Calculated properties

| crystal | space group | system | functional | remark | result |
|---|---|---|---|---|---|
| the gas-phase dissociation SnMe3(iPr) → SnMe3 + iPr | - | - | PBE0-D3(BJ)//ωB97X-D3(BJ) | not checked against measurements | bond dissociation energy at 0 K 2.51 eV |
| gas-phase dissociative electron attachment e⁻ + Se(SiMe3) → Se + SiMe3⁻ | - | - | B2GP-PLYP-D3(BJ)//ωB97X-D3(BJ) | not checked against measurements | thermochemical threshold energy at 0 K 2.65 eV |
| La2CCl | #166 | r2SCAN structure | HSE06 | - | mean Fermi velocity 6.39 ×10⁵ m/s |
| Mo(110) (clean surface) | - | reaction MoCl5 → MoCl4* + Cl* at a full inhibitor layer of 1,2,4-triazole (bound by triazole → C2H3N3*; 2.6 per nm²), less one molecule per cell,, 1.54 nm² cell, gas at 10 Pa | transition-state theory on optB88-vdW//r²SCAN+rVV10 | not checked against measurements; an upper limit; with estimated vibrations | log10 of the net rate per site in s⁻¹, ignoring competing reactions (250 °C) 4.1; log10 of the net rate per site in s⁻¹, ignoring competing reactions (400 °C) 4.1; log10 of the net rate per site in s⁻¹, ignoring competing reactions (550 °C) 4.0 |
| zinc-blende ZnS | F-43m | interstitial H, in its lowest form at each charge | HSE06 | not checked against measurements | change in formation energy at a hydrostatic volume change of -1.5% (charge -1, Fermi level at the valence band top) 25 meV; change in formation energy at a hydrostatic volume change of +1.5% (charge -1, Fermi level at the valence band top) -28 meV; change in formation energy at -2% biaxial strain in the (001) plane in the most favourable orientation (charge -1, Fermi level at the valence band top) -30 meV; change in formation energy at +2% biaxial strain in the (001) plane in the most favourable orientation (charge -1, Fermi level at the valence band top) -122 meV; change in formation energy at -1% strain under uniaxial stress along [110] in the most favourable orientation (charge -1, Fermi level at the valence band top) -49 meV; change in formation energy at +1% strain under uniaxial stress along [110] in the most favourable orientation (charge -1, Fermi level at the valence band top) -43 meV |
| RuAl | #221 | Pd(Ru) center | r2SCAN | not checked against measurements | solution energy (against bulk Pd and bulk Ru) -0.97 eV |
| Sc-doped polar orthorhombic Hf0.5Zr0.5O2 (Pca2₁) with Sc on 12.5% of cation sites and charge-compensating vacancies on 3.12% of O sites | - | (001) film at 0% biaxial strain, one quasi-random Hf14Zr14Sc4O62 cell, single domain, axis 1 the long one and 3 along the polarization as counted from fluorite | LDA | not checked against measurements; the polar phase is strongly distorted; functionals disagree widely | piezoelectric constant e33 -0.07 C/m² |
| Cu(acac) adsorbed on Al-terminated θ-CuAl2(001) precovered with 10.9 O per nm² | - | 1.83 nm² cell, acac: acetylacetonate | RPBE//rev-vdW-DF2 | the same calculation in rev-vdW-DF2 missed its lab check on clean surfaces; the surface itself rearranges; a bond is so stretched that an adsorbate may be little more than its pieces; the layer rearranges into a higher form than its reference, and a lower one may exist; an adsorbed state may be short-lived; the layer has a lower arrangement that the search missed | formation energy (against Cu(s), CH4(g), H2O(g) and H2(g)) 6.05 eV |
| acetic acid adsorbed on aminated monoclinic HfO2(001), with 3.8 bridging NH2 and 3.8 bridging OH per nm² | - | coverage 0.95 per nm², intact | r²SCAN+rVV10 | not checked against measurements; the surface is metastable, as it has a lower form; at best metastable, as a reacted form is lower in r2SCAN+rVV10; a bond of the surface opens | adsorption energy (negative if bound) -1.19 eV |
| gaseous YBr | - | - | PBE0-D3(BJ) | - | dipole moment 2.97 D; HOMO energy -4.81 eV; calculated HOMO-LUMO gap 2.83 eV; zero-point energy 1.6 kJ/mol; standard entropy at 298 K 255 J/(mol K); harmonic wavenumber of the strongest infrared band 264 cm-1 |
| HMe-amd adsorbed on Ni/Si-terminated NiSi(111) | - | HMe-amd: N,N'-dimethylacetamidine | rev-vdW-DF2 | - | shortest bond from adsorbate N to surface Si 1.76 Å; shortest bond from adsorbate C to surface Si 2.02 Å; longest C-N bond length within the adsorbate 1.57 Å; C-C bond length within the adsorbate 1.52 Å |
| Sc-doped polar orthorhombic ZrO2 (Pca2₁) with Sc on 6.25% of cation sites and charge-compensating vacancies on 1.56% of O sites | - | (111) film at -2% biaxial strain, one quasi-random Zr30Sc2O63 cell, uniform polarization reversal with the polar and spacer layers swapping roles | r²SCAN+rVV10 | - | volume per cation site (at the transition state) 33.32 Å³; calculated band gap (at the transition state) 4.13 eV |